First-principles data

According to r2SCAN+rVV10, the reaction O-H* + SiMe2(NMe2)2 → O-SiMe2(NMe2)* + HNMe2 (SiMe2(NMe2)2 = bis(dimethylamino)dimethylsilane) on methyl-functionalized amorphous SiO₂ (model of SiOCH) with 2.8 Si-CH₃/nm² and 1.4 OH/nm² (1.45 nm² cell) (remark: one patch of a glass that a learned potential made; the slab may have a lower form) has a length of the new Si-O bond in the product of 1.64 Å. At the r2SCAN+rVV10 level, the etch step (*Si)3SiCl + H2O(g) + H2O(g) → (*Si)3Si(OH) + HCl(g) + H2O(g) (H2O replacing Cl, with a second H2O as the proton's relay) on Si(111), with one Cl on each top Si atom (1.15 nm² cell) shows a length of the new Si-O bond in the product of 1.64 Å. According to r2SCAN+rVV10, the reaction O-H* + SiMe2(nOct)(NMe2) → O-SiMe2(nOct)* + HNMe2 (SiMe2(nOct)(NMe2) = (dimethylamino)dimethyl(octyl)silane) on OH-terminated amorphous Al₂O₃ (7.2 OH nm⁻²) (2.22 nm² cell) (remark: one patch of a glass that a learned potential made; the slab has a lower form) has a length of the new Si-O bond in the product of 1.69 Å. According to r2SCAN+rVV10, the etch step (*Ge)(*GeH)(*Si)Si(OH) + H2O(g) → (*Ge)(*GeH)Si(OH)2 + *SiH (H2O breaking the Si-Si back bond) on (100) surface of Si₀.₅Ge₀.₅ in the 2×1 reconstruction with one H at each end of every dimer (at the Si that starts bonded to O at 1.66, Si at 2.36, Ge at 2.40 and Ge at 2.47 Å, whose 2.36 Å bond breaks, 1.22 nm² cell) (remark: one random arrangement of the alloy) has a length of the new Si-O bond in the product of 1.65 Å and a length of the new Si-H bond in the product of 1.49 Å. According to r2SCAN+rVV10, the reaction O-H* + Si(OEt)4 → O-Si(OEt)3* + EtOH (first ligand exchange) on m-HfO₂(-111) surface with mixed hydroxylation, 2.3 bridging and 2.3 terminal OH per nm² (1.31 nm² cell) has a length of the new Si-O bond in the product of 1.71 Å. At the r2SCAN+rVV10 level, the reaction O-Si(OEt)3* + H2O → O-Si(OH)(OEt)2* + EtOH (co-reactant's ligand exchange; following O-H* + Si(OEt)4 → O-Si(OEt)3* + EtOH; the grafted Si is bonded to one O of the surface) on amorphous InGaZnO₄ with a surface OH concentration of 6.9 per nm² (1.16 nm² cell) (remark: one patch of a glass that a learned potential made) shows a length of the new Si-O bond in the product of 1.63 Å and a length of the new H-O bond in the product of 0.97 Å. According to r2SCAN+rVV10, the etch step (*N)2(*NH)Si(NH2) + H2O(g) → (*N)2Si(NH2)(OH)···*NH2 (H2O adding across the Si-N back bond (to *NH)) on β-Si₃N₄(0001) with 6.0 × 10^14 cm⁻² NH₂ and 6.0 × 10^14 cm⁻² NH (1.50 nm² cell) has a length of the new Si-O bond in the product of 1.75 Å and a length of the new N-H bond in the product of 1.03 Å. At the r2SCAN+rVV10 level, the reaction O-H* + SiMe3(NMe2) → O-SiMe3* + HNMe2 (SiMe3(NMe2) = (dimethylamino)trimethylsilane) on model native oxide of Cu: Cu₂O(100), bridging OH coverage 5.6 per nm² (1.43 nm² cell) shows a length of the new Si-O bond in the product of 1.65 Å.